DFT results

## TiTaWRu(110) surface (P4mm, #99), 8.9-Å-thick slab
HSE06 hybrid DFT results
work function: 4.63 eV

## V$_{4}$CrMn (P4/mmm, #123)
PET-OMat-S (machine-learned potential) results
volume: 12.5 Å³ per atom

## Ba$_{4}$SrInAl$_{5}$ (P-6m2, #187)
DFT (PBEsol) results
density of states within about 0.4 eV of the Fermi level: 0.664 states/eV per atom

## Rb2PtBr2I4 (I4/mmm), Se substituting for Br, 1 in 8
AM05 results
net spin moment of the cell: 1 μB
largest spin moment on one atom: 0.457 μB

## SrZnO$_{2}$(100) surface (Pna2$_{1}$, #33), 9.4-Å-thick slab
DFT (PBEsol) results
electron affinity: 1.73 eV

## Mg$_{2}$Al$_{3}$GaO$_{8}$ (Cm, #8)
DFT (PBEsol) results
static dielectric constant: 9.3

## CsUTiTe$_{5}$ (Pmma, #51), H$_\text{i}^{×}$, simulation box of 32 atoms
r2SCAN meta-GGA results
density of states within about 0.4 eV of the Fermi level: 0.389 states/eV per atom
spin polarisation near the Fermi level: 51.96 %
net spin moment of the cell: 9.186 μB
largest spin moment on one atom: 2.170 μB

## Sc8AlInSe2S4 (C2/m)
PET-OMAD-S (machine-learned potential) results
volume: 19.0 Å³ per atom

## Au$_{7}$Ag$_{5}$ (C2/m, #12)
HSE06 hybrid DFT results
calculated band gap: 0.00 eV

## Li3NbO4 (I-43m), Ga substituting for Nb, 1 in 4
TASK results
calculated widest gap near the Fermi level: 4.110 eV
calculated gap between filled and empty levels: 0.685 eV

## SrSO$_{3}$(010) surface (P2$_{1}$/m, #11), 5.3-Å-thick slab
r2SCAN meta-GGA results
ionization energy: 6.06 eV

## Ta$_{2}$BP(11-20) surface (P6$_{3}$/mmc, #194), 6.6-Å-thick slab
vdW-DF2 results
density of states within about 0.2 eV of the Fermi level: 0.582 states/eV per atom

## Ni$_{4}$Au$_{3}$(100) surface (I4/mmm, #139), 4.1-Å-thick slab
r2SCAN meta-GGA results
magnetic moment: 0.45 μB per atom

## quaternary Heusler CrFeCoGa (F-43m, #216), Mo$_\text{Cr}$, 1/8 substitution
DFT-LDA results
density of states within about 0.4 eV of the Fermi level: 1.141 states/eV per atom
spin polarisation near the Fermi level: 64.19 %
net spin moment of the cell: 16.12 μB
largest spin moment on one atom: 1.513 μB

## In$_{6}$GaPAs$_{6}$ (Imm2, #44), Mg$_\text{In}$ (site 4 of 6), 1/12 substitution
r2SCAN meta-GGA results
remark: doubtful
net spin moment of the cell: 0.355 μB
largest spin moment on one atom: 0.043 μB

## NaSmSe2 (R-3m)
PET-OMat-S (machine-learned potential) results
volume: 27.2 Å³ per atom

## LiSrP (P4/nmm, #129), V$_\text{Sr}^{×}$, 24-atom supercell, elemental reference states
HSE06 hybrid DFT results
remark: doubtful: it includes the strain energy of another functional's geometry
formation energy: 4.49 eV

## V2Pd2C (R-3m), neutral B interstitial, 35-atom cell
DFT (PBEsol) results
density of states within about 0.4 eV of the Fermi level: 0.824 states/eV per atom

## Ca$_{4}$IrCu(001) surface (C2/c, #15), 5.3-Å-thick slab
r2SCAN meta-GGA results
surface energy: 0.46 J/m²

## TlI$_{3}$(001) surface (Pnma, #62), 9.6-Å-thick slab
r2SCAN meta-GGA results
ionization energy: 6.44 eV

## BaAl$_{2}$Ge$_{2}$(100) surface (I4/mmm, #139), 8.5-Å-thick slab
DFT (PBEsol) results
work function: 3.84 eV

## W2CoPt (I4/mmm), (100) surface, 9.4 Å film
HSE03+SOC results
density of states within about 0.2 eV of the Fermi level: 0.624 states/eV per atom

## Cr$_{2}$AlInSe$_{6}$ (Cm, #8)
HSE06 hybrid DFT results
largest spin moment on one atom: 3.190 μB

## Cu4Zn3Al2 (P-3m1), (10-10) surface, 7.2 Å film
r²SCAN+rVV10 results
remark: doubtful: the cells may differ in a second way, such as a distortion that only some of them made, so their differences needn't come from the stated change
work function: 4.47 eV

## Na$_{3}$VO$_{3}$S (R3c, #161), Cl$_\text{S}$, 1/4 substitution
r2SCAN meta-GGA results
lattice constant a: 8.544 Å
lattice constant c: 12.03 Å
mean distance from the doped site to its nearest neighbour: 2.345 Å
change in volume per atom: 0.145 %

## YIn2N3 (Immm)
PET-MAD-S 1.6 (machine-learned potential) results
volume: 13.3 Å³ per atom

## RuRh$_{2}$Al$_{3}$ (P4/mmm, #123), B$_\text{i}^{×}$, 24-atom supercell, elemental reference states
DFT (PBEsol) results
formation energy: 2.10 eV

## NbMo$_{3}$C$_{2}$N$_{2}$ (P-6m2, #187)
HISS results
density of states within about 0.4 eV of the Fermi level: 0.185 states/eV per atom

## Sr$_{2}$ZnGa$_{2}$ (C2/m, #12)
HSE06 hybrid DFT results
density of states within about 0.4 eV of the Fermi level: 0.492 states/eV per atom

## MoN (P31c, #159), Zn$_\text{Mo}$ (site 1 of 2), 1/24 substitution
MS1 results
density of states within about 0.4 eV of the Fermi level: 0.367 states/eV per atom

## Y$_{8}$Ge$_{5}$Te (I-4, #82), Pb$_\text{Ge}$ (site 1 of 2), 1/10 substitution
HSE06 hybrid DFT results
density of states within about 0.4 eV of the Fermi level: 0.618 states/eV per atom

## TiRu4Ge3 (I4/mmm), (100) surface, 8.5 Å film
DFT (PBEsol) results
calculated band gap: 0.00 eV